First-principles data

ωB97X-D3(BJ) gives gaseous La(vinyl)3⁺ (doublet, rearranged, cation of: trivinyllanthanum) a Hirshfeld charge q(La) of 1.03 e and a Hirshfeld ρ_s(La) of 0.27.
ωB97X-D3(BJ) gives gaseous La(NMe2)3⁺ (doublet, cation of: tris(dimethylamido)lanthanum) a Hirshfeld charge q(La) of 0.98 e, a q_min (Hirshfeld, one NMe2 ligand) of -0.15 e, a highest sum of Hirshfeld atomic charges within one dimethylamido ligand of 0.32 e, a Hirshfeld ρ_s(La) of 0.02, a lowest integrated Hirshfeld spin density on a dimethylamido (NMe2) ligand of 0.01 and a highest Hirshfeld spin population of any NMe2 group of 0.96.
ωB97X-D3(BJ) predicts that gaseous LaEt2(OH)⁺ (doublet, rearranged, cation of: diethyl(hydroxo)lanthanum) has a Hirshfeld charge q(La) of 1.02 e and a Hirshfeld ρ_s(La) of 0.11.